Calculated properties

Calculations on TaNi3 (Pmmn) with r²SCAN yield an average vibrational frequency of the tantalum atoms of 133 cm⁻¹ and an average vibrational frequency of the nickel atoms of 206 cm⁻¹.

Calculations on holes in Li4UO5 (I4/m) with r2SCAN with spin–orbit coupling yield a Seebeck coefficient α for a doping density of 1e+18/cm³ at 300 K of 611 uV/K, a Seebeck coefficient α for a doping density of 1e+19/cm³ at 300 K of 414 uV/K, a Seebeck coefficient α for a doping density of 1e+20/cm³ at 300 K of 228 uV/K and a Seebeck coefficient α for a doping density of 1e+21/cm³ at 300 K of 115 uV/K.

Calculations on mobile holes (h⁺) in rhombohedral Ba2TeSe (R-3m) with r2SCAN with spin–orbit coupling yield a largest ratio of power factor to scattering time at 300 K with a thermopower of at least 100 μV/K in magnitude of 5.4 ×10¹⁰ W/(m K² s).

With r2SCAN+rVV10 and r2SCAN, we obtain for δ-zinc(II) chloride a largest thickness-shear coupling k² of 6.2 %, a highest transverse thin-film piezoelectric coefficient e_31,f of 0.22 C m⁻² and a (e_31,f²/ε)_max of 0.99 GPa.

With HSE06, we obtain for orthorhombic FeMg3Si2O8 (Pmc2_1) a high-frequency dielectric constant ε_∞ of 2.86, a real part of the refractive index of 1.69, an optical birefringence of 0.019, an electronic zero-frequency reflectivity R(0) of 0.066 and a high-frequency polarizability α_∞ of 13.4 Å³ per formula unit.

With HSE06, we obtain for hexagonal barium platinate (P6_3mc) a high-frequency dielectric constant ε_∞ of 4.43, a real part of the refractive index of 2.10, an optical birefringence of 0.542, an electronic zero-frequency reflectivity R(0) of 0.127 and a high-frequency polarizability α_∞ of 9.97 Å³ per formula unit.

With r2SCAN with spin–orbit coupling, we obtain for mobile holes (h⁺) in monoclinic Ca5GeSe6 (C2/m) a Seebeck coefficient α for a doping density of 1e+18/cm³ at 300 K of 655 uV/K, a Seebeck coefficient α for a doping density of 1e+19/cm³ at 300 K of 457 uV/K, a Seebeck coefficient α for a doping density of 1e+20/cm³ at 300 K of 265 uV/K and a Seebeck coefficient α for a doping density of 1e+21/cm³ at 300 K of 106 uV/K.

Calculations on mobile holes (h⁺) in double perovskite MgLa2GeO6 with HSE06 with spin–orbit coupling yield a Seebeck coefficient α for a doping density of 1e+18/cm³ at 600 K of 829 uV/K, a Seebeck coefficient α for a doping density of 1e+19/cm³ at 600 K of 631 uV/K, a Seebeck coefficient α for a doping density of 1e+20/cm³ at 600 K of 432 uV/K and a Seebeck coefficient α for a doping density of 1e+21/cm³ at 600 K of 234 uV/K.

With r2SCAN+U and HSE06, we obtain for rhombohedral MgWF6 (magnesium tungsten fluoride) (R-3) a wavenumber ν̃ of the most intense IR line of 530 cm⁻¹, an intensity of the strongest infrared line of 1035 km/mol, a total IR intensity of 2417 km/mol and a highest LO frequency of the IR-active modes of 665 cm⁻¹.

Calculations on triclinic AgP15 (silver phosphide) (P-1) with r2SCAN with spin–orbit coupling (remark: The undoped crystal's own electrons and holes change the coefficient by 10 μV/K or more up to 10¹⁸ per cm³ at 900 K, and the second set's often at heavier doping and lower temperature too. Those values hang on the gap, and on giving electrons and holes the same relaxation time. r2SCAN usually makes a gap too narrow. HSE06 gives these bands a gap of 1.64 eV) yield a ratio of electrical conductivity to relaxation time along the highest-conductivity axis at 600 K without doping of 0.00013 ×10¹⁸ per Ω m s, a ratio of electrical conductivity to relaxation time along the highest-conductivity axis at 900 K without doping of 0.010 ×10¹⁸ per Ω m s, a second-largest principal value of intrinsic σ/τ at 600 K of 8.4e-05 ×10¹⁸ per Ω m s, a second-largest principal value of intrinsic σ/τ at 900 K of 0.0067 ×10¹⁸ per Ω m s, an undoped σ/τ along the least conducting axis at 600 K of 5.5e-05 ×10¹⁸ per Ω m s and an undoped σ/τ along the least conducting axis at 900 K of 0.0037 ×10¹⁸ per Ω m s.

Calculations on negative charge carriers (e⁻) in monoclinic Ba2NdBiO6 (barium neodymium bismuth oxide) (C2/m) with HSE06 yield a largest ratio of power factor to scattering time at 300 K with a thermopower of at least 100 μV/K in magnitude of 3.1 ×10¹⁰ W/(m K² s) and a largest ratio of power factor to scattering time at 600 K with a thermopower of at least 100 μV/K in magnitude of 20 ×10¹⁰ W/(m K² s).

Calculations on mobile holes (h⁺) in orthorhombic BaCl2·H2O (Pnma) with r2SCAN with spin–orbit coupling yield a Seebeck coefficient α for a doping density of 1e+18/cm³ at 600 K of 722 uV/K, a Seebeck coefficient α for a doping density of 1e+19/cm³ at 600 K of 524 uV/K, a Seebeck coefficient α for a doping density of 1e+20/cm³ at 600 K of 329 uV/K and a Seebeck coefficient α for a doping density of 1e+21/cm³ at 600 K of 155 uV/K.

Calculations on orthorhombic NaMnVO4 (sodium manganese vanadium oxide) (Pnma) with r2SCAN+U and HSE06 yield a highest LO frequency of the IR-active modes of 929 cm⁻¹.

Calculations on mobile holes (h⁺) in orthorhombic Sr3CaO4 (strontium calcium oxide) (Cmmm) with r2SCAN with spin–orbit coupling yield a Seebeck coefficient α for a doping density of 1e+18/cm³ at 300 K of 687 uV/K, a Seebeck coefficient α for a doping density of 1e+19/cm³ at 300 K of 490 uV/K, a Seebeck coefficient α for a doping density of 1e+20/cm³ at 300 K of 304 uV/K and a Seebeck coefficient α for a doping density of 1e+21/cm³ at 300 K of 159 uV/K.

With r2SCAN with spin–orbit coupling, we obtain for orthorhombic LiSr2Si3 (lithium strontium silicide) (Fddd) (remark: The undoped crystal's own electrons and holes change the coefficient by 10 μV/K or more up to 10²⁰ per cm³ at 300 K, up to 10²⁰ at 600 K and up to 10²¹ at 900 K, and the second set's often at heavier doping and lower temperature too. Those values, of which some even have their sign reversed, hang on the gap, and on giving electrons and holes the same relaxation time. r2SCAN usually makes a gap too narrow. HSE06 gives these bands no gap) a thermopower S (undoped, c direction, 300 K) of 142 uV/K, a thermopower S (undoped, c direction, 600 K) of 148 uV/K and a thermopower S (undoped, c direction, 900 K) of 127 uV/K.

Calculations on monoclinic SrTeO3·H2O (P2_1/c) with r2SCAN+rVV10 (remark: without LO-TO splitting) yield a maximum zone-center phonon frequency (no LO-TO splitting) of 3249 cm⁻¹.

Calculations on tetragonal Ir4Ge5 (iridium germanide) (P-4c2) with r²SCAN (remark: has imaginary modes) yield a largest imaginary phonon frequency of -36 cm⁻¹.

With r2SCAN+U, we obtain for orthorhombic Co2SeO3F2 (Pnma) (at a temperature of 600 K) a 50% quantile of the κ_L-weighted phonon frequency distribution of 58 cm⁻¹ and a 90% quantile of the κ_L-weighted phonon frequency distribution of 203 cm⁻¹.

With r2SCAN with spin–orbit coupling, we obtain for mobile holes (h⁺) in cubic K2NaTlF6 (potassium sodium thallium fluoride) (Fm-3m) (remark: The holes are so heavy that they may hop rather than move in bands, which the calculation assumes) a Seebeck coefficient α for a doping density of 1e+18/cm³ at 900 K of 934 uV/K, a Seebeck coefficient α for a doping density of 1e+19/cm³ at 900 K of 736 uV/K, a Seebeck coefficient α for a doping density of 1e+20/cm³ at 900 K of 538 uV/K and a Seebeck coefficient α for a doping density of 1e+21/cm³ at 900 K of 337 uV/K.

Calculations on monoclinic CdMgTeSe (Cc) with r2SCAN+rVV10 yield a formation enthalpy of -0.92 eV per atom.

With r2SCAN+rVV10, we obtain for CuAu-ordered Ga2SbAs a directionally averaged linear thermal expansion coefficient α_L at 1000 K of 7.1 ppm/°C and a directionally averaged linear thermal expansion coefficient α_L at 1300 K of 7.1 ppm/°C.

With HSE06, we obtain for rhombohedral Ba3Mo2O9 (barium molybdenum oxide) (R-3c) a high-frequency dielectric constant ε_∞ of 3.95, a real part of the refractive index of 1.99, an optical birefringence of 0.025, an electronic zero-frequency reflectivity R(0) of 0.109 and a high-frequency polarizability α_∞ of 24.4 Å³ per formula unit.

Calculations on negative charge carriers (e⁻) in tetragonal Sr2BiGaO6 (strontium bismuth gallium oxide) (I4/m) with HSE06 with spin–orbit coupling yield a Seebeck coefficient α for a doping density of 1e+18/cm³ at 300 K of -342 uV/K, a Seebeck coefficient α for a doping density of 1e+19/cm³ at 300 K of -158 uV/K and a Seebeck coefficient α for a doping density of 1e+20/cm³ at 300 K of -44 uV/K.

Calculations on tetragonal InCu2YBa2O7 (P4/mmm) with r²SCAN (remark: has imaginary modes) yield a largest imaginary phonon frequency of -204 cm⁻¹, an ω_max of 662 cm⁻¹ and a maximum longitudinal phonon frequency at the Gamma point of 659 cm⁻¹.

With r²SCAN, we obtain for trigonal intermetallic Cu2Al3 (P-3m1) an electrical resistivity along the a axis at 300 K of 6.2 uOhm cm and a c-axis resistivity at 300 K of 7.6 uOhm cm.

Calculations on orthorhombic Zn4CdTe4Se (Imm2) with r2SCAN with spin–orbit coupling yield an undoped thermopower at 900 K with ∇T along a of -400 uV/K, an intrinsic Seebeck coefficient along the b axis at 900 K of -599 uV/K and a thermopower S (undoped, c direction, 900 K) of -505 uV/K.

Calculations on monoclinic Pr3Si2O8Cl (C2/c) with r²SCAN yield an average vibrational frequency of the praseodymium atoms of 136 cm⁻¹, an average vibrational frequency of the silicon atoms of 599 cm⁻¹, an average vibrational frequency of the oxygen atoms of 470 cm⁻¹ and an average vibrational frequency of the chlorine atoms of 159 cm⁻¹.

Calculations on monoclinic Ba2LaTaO6 (barium lanthanum tantalum oxide) (C2/m) with r²SCAN yield a position of the strongest Raman peak of 65 cm⁻¹, an integrated intensity of the strongest Raman line as a percentage of the total of 20, a scattering efficiency of the strongest Raman-active phonon of 100 ×10⁻⁹ per cm per sr, a total Raman efficiency S_tot of 510 ×10⁻⁹ per cm per sr and a mean optical dielectric constant of 4.31.

With r2SCAN with spin–orbit coupling, we obtain for mobile holes (h⁺) in tetragonal CuPS3 (P4_2/mnm) (remark: The undoped crystal's own electrons and holes change the coefficient by 10 μV/K or more up to 10¹⁸ per cm³ at 900 K, and the second set's often at heavier doping and lower temperature too. Those values hang on the gap, and on giving electrons and holes the same relaxation time. r2SCAN usually makes a gap too narrow. HSE06 gives these bands a gap of 2.23 eV) a Seebeck coefficient α for a doping density of 1e+18/cm³ at 900 K of 772 uV/K, a Seebeck coefficient α for a doping density of 1e+19/cm³ at 900 K of 609 uV/K, a Seebeck coefficient α for a doping density of 1e+20/cm³ at 900 K of 412 uV/K and a Seebeck coefficient α for a doping density of 1e+21/cm³ at 900 K of 218 uV/K.

With r2SCAN and r2SCAN+rVV10, we obtain for triclinic Au2BaSiSeS3 (P1) a refractive index with the optical electric field at polar angle 67° from the z-axis and azimuthal angle −91° from the x-axis of 2.380, a refractive index with the optical electric field at polar angle 24° from the z-axis and azimuthal angle 103° from the x-axis of 2.446 and a refractive index with the optical electric field at polar angle 85° from the z-axis and azimuthal angle 1° from the x-axis of 2.612.

With r2SCAN+U, we obtain for tetragonal CaCoF4 (calcium cobalt fluoride) (I4_1/a) (remark: without LO-TO splitting) a maximum zone-center phonon frequency (no LO-TO splitting) of 458 cm⁻¹.

With r2SCAN+U, we obtain for triclinic MnAlO3 (manganese aluminum oxide) (P-1) (at a temperature of 600 K) a median phonon mean free path for heat conduction of 19 nm, a median group velocity of heat-carrying phonons of 4.7 km s⁻¹ and a median relaxation time of heat-carrying phonons of 3.5 ps.